| Compound | Space group | Theory | Remark | Formation energy [eV/atom] | measured |
|---|---|---|---|---|---|
| WMnSrO6 | No. 149 | DFT (r2SCAN) | - | -2.56 | - |
| TiHfPb2O6 | No. 123 | DFT (PBEsol) | - | -2.50 | - |
| SnPb4Se5 | No. 166 | PET-OMAD-S (machine-learned potential) | - | -0.51 | - |
| LuNi6Se8 | Fm-3m | hybrid DFT (HSE06) | - | -0.54 | - |
| ordered Ge0.6Sn0.4Se | No. 139 | DFT (r2SCAN) | - | -0.23 | - |
| MnFeCo2Si2 | Pmc21 | DFT (r2SCAN) | doubtful: it includes the strain energy of another functional's geometry | -0.37 | - |
| Cu3Rh5 | No. 65 | DFT-LDA | doubtful: it includes the strain energy of another functional's geometry | 0.14 | - |
| MnPd2Sn | Fm-3m | RPA@PBEsol | doubtful: it includes the strain energy of another functional's geometry | -0.58 | - |
| ScLa5As6 | No. 12 | hybrid DFT (HSE06) | doubtful: it includes the strain energy of another functional's geometry | -1.75 | - |
| MgSiO3 post-perovskite | Cmcm | SevenNet-l3i5 (machine-learned potential) | - | -2.55 | MgSiO3 (I): formation enthalpy -1548.9 kJ/mol, or -3.2107 eV/atom (298.15 K, HF solution calorimetry) |
| Ca4Sr4Ba | No. 139 | PBEsol+D3 | doubtful: it includes the strain energy of another functional's geometry | 0.02 | - |
| MgPb4Se2Te3 | No. 107 | r2SCAN+rVV10 | - | -0.63 | - |
| Au7Fe | No. 225 | MACE-MPA-0 (machine-learned potential) | - | 0.12 | - |
| Zn4PbMgTe6 | No. 156 | PET-OMat-S+D3(BJ) (machine-learned potential) | - | -0.38 | - |
| AgLaF4 | No. 123 | DFT (r2SCAN) | - | -3.36 | - |
| SnScBr5 | No. 71 | DFT (r2SCAN) | - | -1.48 | - |